rutile SnO2, (110) in-plane biaxial strain of -3%, no out-of-plane cell relaxation / r²SCAN / E_strained − E_unstrained: 44.96 meV/atom / average in-plane normal stress (+ tensile, − compressive): -20.71 GPa
rhombohedral In2Ga3P4Sb [R3m], biaxially strained by -0.8% in the (0001) plane / SOGGA / E_strained − E_unstrained: 1.501 meV/atom / average in-plane normal stress (+ tensile, − compressive): -1.201 GPa
wurtzite BP, biaxially strained by +1.5% in the (10-10) plane / r2SCAN+D3(BJ) / E_strained − E_unstrained: 7.269 meV/atom / average in-plane normal stress (+ tensile, − compressive): 6.746 GPa
γ-Si3N4 [Fd-3m], +4.5% uniaxial strain along [111] / LAK / E_strained − E_unstrained: 38.48 meV/atom / axial stress under uniaxial loading (tensile positive): 32.28 GPa
rhombohedral Sb4S3SeTe2 [R3m], +1.8% [11-20]/[1-100] shear strain / r2SCAN+D3(BJ)-ATM / E_strained − E_unstrained: 0.679 meV/atom / shear stress: 0.435 GPa
zinc-blende SiGe, +1.2% uniaxial strain parallel to [001] / GFN1-xTB (tight binding) / E_strained − E_unstrained: 0.806 meV/atom / axial stress under uniaxial loading (tensile positive): 0.925 GPa
rhombohedral InGa4P5 [R3m], +1% uniaxial strain parallel to [0001] / PBEsol / E_strained − E_unstrained: 0.974 meV/atom / axial stress under uniaxial loading (tensile positive): 1.478 GPa
chalcopyrite AgAlS2, [001] axis strained by +2%, remaining dimensions unchanged / r²SCAN / E_strained − E_unstrained: 2.167 meV/atom / axial stress under uniaxial loading (tensile positive): 1.625 GPa
HP3-SiS2, -4.5% uniaxial strain parallel to [001] / r²SCAN / E_strained − E_unstrained: 3.727 meV/atom / axial stress under uniaxial loading (tensile positive): -1.162 GPa
monoclinic NbAsP [C2/m], +3.6% [001]/[010] shear strain / SevenNet-0 (machine-learned potential) / E_strained − E_unstrained: 2.963 meV/atom / shear stress: 1.527 GPa
VIr2Zn [P4/mmm], +2% biaxial strain in the (001) plane / HSE06 (remark: doubtful) / E_strained − E_unstrained: 11.18 meV/atom
monoclinic CaTlSbBr2Cl4 [C2], [001] axis strained by +3%, remaining dimensions unchanged / r²SCAN / E_strained − E_unstrained: 1.345 meV/atom / axial stress under uniaxial loading (tensile positive): 0.408 GPa